DFT results

crystal, space group, system, theory, remark, result, observed
V₂CO, R3̄m, "ε_biax = -4.5% in the (0001) plane, all other strains zero", DFT-PBEsol, -, density of states within about 0.2 eV of the Fermi energy 0.522 states/eV per atom; ⟨vF⟩ 4.197 10⁵ m/s; E_strain 83.53 meV per atom; ⟨σ∥⟩ (tension positive) -36.13 GPa, -
Ag₄CuAl₅, P6̄m2, -, AM05, -, density of states within about 0.2 eV of the Fermi energy 0.255 states/eV per atom, -
PdPtTe2, Pmmm, "+3% uniaxial strain along [001], other dimensions held", WC, -, density of states within about 0.2 eV of the Fermi energy 0.257 states/eV per atom; ⟨vF⟩ 4.391 10⁵ m/s, -
AuPb₄, Ccce, -, DFT-PBEsol, -, density of states within about 0.2 eV of the Fermi energy 0.500 states/eV per atom, -
ZrTi3N4, R-3m, -0.8% biaxial strain in the (0001) plane, DFT-PBEsol, -, density of states within about 0.2 eV of the Fermi energy 0.384 states/eV per atom; E_strain 2.189 meV per atom; ⟨σ∥⟩ (tension positive) -4.212 GPa, -
α-Ti, P6₃/mmc, -, DFT-PBEsol, -, density of states within about 0.2 eV of the Fermi energy 1.020 states/eV per atom; ⟨vF⟩ 2.654 10⁵ m/s, -
L12 Pt₃Sn, Pm3̄m, -, DFT-PBE, -, density of states within about 0.2 eV of the Fermi energy 0.298 states/eV per atom; ⟨vF⟩ 2.996 10⁵ m/s; directionally averaged bare plasma frequency 2.230 eV; ⟨ρλ⟩ (orientational average) 32.27 10⁻¹⁶ Ω m², -
Cs2AuBiI6, P4/mmm, -, DFT-r2SCAN, doubtful, density of states within about 0.2 eV of the Fermi energy 0.178 states/eV per atom, -
NbGe₂Sb, R3m, fixed VGe₂Sb cell, SCAN, -, density of states within about 0.2 eV of the Fermi energy 0.457 states/eV per atom; ⟨vF⟩ 4.091 10⁵ m/s, -
RuNiCu, Fmm2, -, AM05, -, density of states within about 0.2 eV of the Fermi energy 1.465 states/eV per atom; ⟨vF⟩ 2.539 10⁵ m/s, -
Ti₃Ta₂Ru₄Cu, P4mm, (001) in-plane biaxial strain of +0.8%, DFT-PBEsol, -, density of states within about 0.2 eV of the Fermi energy 0.472 states/eV per atom; E_strain 2.097 meV per atom; ⟨σ∥⟩ (tension positive) 2.985 GPa, -
Cr₂GaC MAX phase, P6₃/mmc, -, PW91, -, density of states within about 0.2 eV of the Fermi energy 0.820 states/eV per atom, -
SiC, Pmm2, -, MS2, -, density of states within about 0.2 eV of the Fermi energy 0.155 states/eV per atom, -
TaReS₄, P6̄m2, at 2 GPa, DFT-PBEsol, -, density of states within about 0.2 eV of the Fermi energy 0.737 states/eV per atom, -
Ni₂CuIn₃, Cmmm, fixed Ni₂AuIn₃ cell, DFT-PBEsol, -, density of states within about 0.2 eV of the Fermi energy 0.505 states/eV per atom, -
Ti₅CN₄, Immm, under uniaxial strain of -1.6% in the [001] direction, DFT (LDA), -, density of states within about 0.2 eV of the Fermi energy 0.377 states/eV per atom, -
Ni₃Ag₃Sn₂, Pmm2, fixed Ni₃Pd₃Sn₂ cell, DFT-PBE, -, density of states within about 0.2 eV of the Fermi energy 0.544 states/eV per atom, -
YMg₃Si₂, P6/mmm, at 1 GPa, DFT (LDA), -, density of states within about 0.2 eV of the Fermi energy 0.448 states/eV per atom, -
VPBr, -, "nanosheet, +2% equibiaxial in-plane strain", DFT-PBEsol, -, density of states within about 0.2 eV of the Fermi energy 0.949 states/eV per atom; maximum atom-resolved spin moment 0.074 μ_B; E_strain 7.693 meV per atom; mean in-plane 2D stress (positive = tensile) 1.973 N/m, -
Hf₂Mo₃N₅, R3̄m, -, DFT-PBEsol, -, density of states within about 0.2 eV of the Fermi energy 0.557 states/eV per atom, -
Ni₄AlSi, P6̄m2, fixed Ni₄InSi cell, DFT-PBE, -, density of states within about 0.2 eV of the Fermi energy 0.617 states/eV per atom, -
Y₄PS₃, Pm3̄m, -, DFT-r2SCAN, -, density of states within about 0.2 eV of the Fermi energy 0.350 states/eV per atom, -
TiS2, P-3m1, +1.5% uniaxial strain along [11-20], GFN1-xTB (tight binding), doubtful: it relaxed to a cell whose proportions differ from the given one's by over 8%, density of states within about 0.2 eV of the Fermi energy 0.376 states/eV per atom; ⟨vF⟩ 0.990 10⁵ m/s; E_strain 1.461 meV per atom; longitudinal stress in uniaxial tension (+) or compression (−) 1.361 GPa, -
CrVO₄, Cmmm, under uniaxial strain of -2% in the [001] direction, DFT-PBE, -, density of states within about 0.2 eV of the Fermi energy 0.361 states/eV per atom; DOS spin polarization near EF 93.66 %; maximum atom-resolved spin moment 2.291 μ_B; E_strain 4.670 meV per atom; longitudinal stress in uniaxial tension (+) or compression (−) -7.391 GPa, "unstrained CrVO4 (CrVO4 type, Cmcm): ordered moment = 2.1 μB (for Cr, neutron diffraction)"
Ti₃C₂F, P4̄m2, applied [100]–[001] shear of +3.38%, DFT-PBEsol, -, density of states within about 0.2 eV of the Fermi energy 0.880 states/eV per atom; E_strain 2.618 meV per atom; shear component of the stress tensor 2.204 GPa, -
Hf₂WMoN₄, C2/m, at 1.5 GPa, DFT-r2SCAN, -, density of states within about 0.2 eV of the Fermi energy 0.236 states/eV per atom, -
Co3Ag3Sn2, R-3m, -, DFT (LDA), -, density of states within about 0.2 eV of the Fermi energy 1.261 states/eV per atom; DOS spin polarization near EF -65.38 %; maximum atom-resolved spin moment 1.371 μ_B, -
TiNiGeV, Pmn2₁, -, DFT (LDA), -, density of states within about 0.2 eV of the Fermi energy 1.022 states/eV per atom, -
MnSi, P6₃/mmc, -, SCAN, -, density of states within about 0.2 eV of the Fermi energy 0.347 states/eV per atom; ⟨vF⟩ 5.899 10⁵ m/s; DOS spin polarization near EF 9.44 %; maximum atom-resolved spin moment 3.192 μ_B, "MnSi (B20, P213): ordered moment = 0.4 μB (for Mn, approximate, low-temperature helical phase)"
CoCu₅, P4/mmm, -, DFT-PBEsol, -, density of states within about 0.2 eV of the Fermi energy 0.582 states/eV per atom; DOS spin polarization near EF -49.87 %; maximum atom-resolved spin moment 1.663 μ_B, -
AgCu4Al5, C2/m, +3.6% uniaxial strain along [010], DFT-r2SCAN, -, density of states within about 0.2 eV of the Fermi energy 0.203 states/eV per atom; E_strain 9.443 meV per atom; longitudinal stress in uniaxial tension (+) or compression (−) 5.844 GPa, -
SnSi₄C₃Ge₂, R3m, -, TPSS, -, density of states within about 0.2 eV of the Fermi energy 0.192 states/eV per atom, -